{"formula": "(100)-oriented Ti2SiGe3 surface", "sg": "C2", "case": "4.3 Å slab", "xc": "r2SCAN", "remark": "doubtful: it includes the strain energy of another functional's geometry", "γ_surf [J m-2]": 1.23}
{"formula": "trimagnesium diphosphide (Mg3P2)", "sg": "Pn-3m", "case": "(111) face, 13.9 Å slab", "xc": "PET-MAD-S 1.6 (machine-learned potential)", "γ_surf [J m-2]": 0.50}
{"formula": "TiCrN2", "sg": "P4/mmm", "case": "(110) surface, 4.2 Å film", "xc": "PBE", "remark": "doubtful: it includes the strain energy of another functional's geometry", "γ_surf [J m-2]": 1.17}
{"formula": "(010)-oriented CdHgZnS3 surface", "sg": "Imm2", "case": "4.0 Å slab", "xc": "PBE+D3(BJ)", "remark": "doubtful: it includes the strain energy of another functional's geometry", "γ_surf [J m-2]": 0.54}
{"formula": "(100)-oriented AgBiSCl2 surface", "sg": "Cmcm", "case": "4.0 Å slab", "xc": "PET-OMat-S (machine-learned potential)", "γ_surf [J m-2]": 0.10}
{"formula": "(0001)-oriented hcp ruthenium metal surface", "sg": "P6_3/mmc", "case": "8.5 Å slab", "xc": "EAM (force field)", "γ_surf [J m-2]": 3.03}
{"formula": "vaesite (nickel disulphide)", "case": "(110) face, 3.9 Å slab", "xc": "revPBE", "remark": "doubtful: it includes the strain energy of another functional's geometry", "γ_surf [J m-2]": 0.33}
{"formula": "molybdenum nickel boride (Mo2NiB2)", "sg": "Immm", "case": "(010) face, 4.5 Å slab", "xc": "PBEsol", "remark": "doubtful: it includes the strain energy of another functional's geometry", "γ_surf [J m-2]": 3.43}
{"formula": "(10-10)-oriented α-quartz silicon dioxide surface", "case": "11.4 Å slab", "experimental value": "surface energy = 1.03 J/m² (quartz, single crystal, (10-10) face, fracture surface energy)", "xc": "revPBE+D3(BJ)", "remark": "doubtful: it includes the strain energy of another functional's geometry", "γ_surf [J m-2]": 2.65}
{"formula": "(100)-oriented HfZrAu4 surface", "sg": "C2/m", "case": "4.4 Å slab", "xc": "PET-OMAD-S (machine-learned potential)", "γ_surf [J m-2]": 1.54}
{"formula": "(110)-oriented IrPd surface", "sg": "P4/mmm", "case": "3.9 Å slab", "xc": "PBEsol", "remark": "doubtful: it includes the strain energy of another functional's geometry", "γ_surf [J m-2]": 2.45}
{"formula": "monoclinic LiYO2", "sg": "P21/c", "case": "(010) surface, 6.1 Å film", "xc": "PBEsol", "γ_surf [J m-2]": 1.36}
{"formula": "NiSnAs2", "sg": "R3m", "case": "(11-20) surface, 6.0 Å film", "xc": "PET-OMat-S (machine-learned potential)", "γ_surf [J m-2]": 0.50}
{"formula": "Ti3Cu2Al", "sg": "Pmmn", "case": "(010) surface, 16.7 Å film", "xc": "PBE", "remark": "doubtful: it includes the strain energy of another functional's geometry", "γ_surf [J m-2]": 2.16}
{"formula": "(010)-oriented In4GaAs2Sb3 surface", "sg": "Cm", "case": "4.4 Å slab", "xc": "PBEsol+D3", "remark": "doubtful: it includes the strain energy of another functional's geometry", "γ_surf [J m-2]": 0.54}
{"formula": "(100)-oriented ScAu2 surface", "sg": "I4/mmm", "case": "5.3 Å slab", "xc": "PBEsol", "γ_surf [J m-2]": 1.82}
{"formula": "(110)-oriented chalcopyrite InGaP2 surface", "case": "6.0 Å slab", "xc": "PET-OMat-S (machine-learned potential)", "γ_surf [J m-2]": 0.68}
{"formula": "(010)-oriented SnGeO4 surface", "sg": "P2_1/c", "case": "9.8 Å slab", "xc": "r2SCAN", "remark": "doubtful: it includes the strain energy of another functional's geometry", "γ_surf [J m-2]": 1.57}
{"formula": "(10-10)-oriented δ′-niobium mononitride surface", "sg": "P6_3/mmc", "case": "10.2 Å slab", "xc": "r2SCAN", "γ_surf [J m-2]": 2.44}
{"formula": "niobium metal (Nb)", "sg": "Im-3m", "case": "(110) face, 9.4 Å slab", "experimental value": "Nb (Im-3m): mean surface energy = 2.21 J/m² (at melting point, in vacuum, zero creep)", "xc": "MACE-MPA-0 (machine-learned potential)", "γ_surf [J m-2]": 2.04}
{"formula": "titanium monosilicide (TiSi)", "sg": "Cmmm", "case": "(010) face, 6.3 Å slab", "xc": "PBE", "γ_surf [J m-2]": 1.10}
{"formula": "(001)-oriented TiNiGe surface", "sg": "Pnma", "case": "3.5 Å slab", "xc": "PBEsol", "γ_surf [J m-2]": 2.27}
{"formula": "Si3C2Ge", "sg": "C2", "case": "(100) surface, 5.0 Å film", "xc": "SevenNet-0 (machine-learned potential)", "γ_surf [J m-2]": 1.00}
{"formula": "AuCuI2", "sg": "P3m1", "case": "(11-20) surface, 4.4 Å film", "xc": "PET-OMat-S+D3(BJ) (machine-learned potential)", "γ_surf [J m-2]": 0.22}
{"formula": "(10-10)-oriented Mg6S3Te2Se surface", "sg": "P31m", "case": "6.4 Å slab", "xc": "LDA", "remark": "doubtful: it includes the strain energy of another functional's geometry", "γ_surf [J m-2]": 0.52}
{"formula": "platinum (Pt)", "sg": "Fm-3m", "case": "(111) face, 4.6 Å slab", "experimental value": "Pt (Fm-3m): mean surface energy = 2.28 J/m² (at the melting point)", "xc": "EAM (force field)", "γ_surf [J m-2]": 1.37}
{"formula": "Zn2SSe", "sg": "R3m", "case": "(11-20) surface, 7.8 Å film", "xc": "CHGNet 0.3.0 (machine-learned potential)", "γ_surf [J m-2]": 0.29}
{"formula": "(10-10)-oriented NiAs-type nickel bismuthide surface", "case": "10.7 Å slab", "xc": "PBEsol", "γ_surf [J m-2]": 0.87}
{"formula": "In2AlAs2Sb", "sg": "P3m1", "case": "(11-20) surface, 6.5 Å film", "xc": "PET-OMAD-S (machine-learned potential)", "γ_surf [J m-2]": 0.50}
{"formula": "(100)-oriented AgCu2Sn surface", "sg": "Pmn2_1", "case": "6.7 Å slab", "xc": "PET-OMAD-S (machine-learned potential)", "γ_surf [J m-2]": 0.91}
{"formula": "Li2MnO2", "sg": "P-3m1", "case": "(0001) surface, 15.7 Å film", "xc": "PBE+U", "remark": "doubtful: it includes the strain energy of another functional's geometry", "γ_surf [J m-2]": 0.42}
{"formula": "chalcopyrite AgInSe2", "sg": "I-42d", "case": "(110) surface, 4.3 Å film", "xc": "PBEsol", "γ_surf [J m-2]": 0.30}